First-principles data

compound; space group; case; theory; median speed (heat carriers along the worst direction) [km/s]; median lifetime (heat carriers along the worst direction) [ps]
Bi2Te3 (bismuth telluride); P-3m1; T/K = 300; r2SCAN+rVV10; 0.89; 83